Calculated properties

Crystal, System, Functional, Remark, Ti-N bond length (min) [Å], Distance from Ti to its farthest bonded N neighbor [Å], Titanium–iodine bond distance to the adsorbate [Å]
bare TiN(100) surface, "surface Ti atom (bonded to 5 N, and to I of the adsorbate; level with the adsorbate-free surface's top heavy atom) beside reacted HI (split into I (on Ti) and H (on Ti)), adsorption density 0.86 nm⁻²", r2SCAN+rVV10, other products may be lower, 2.12, 2.14, 2.77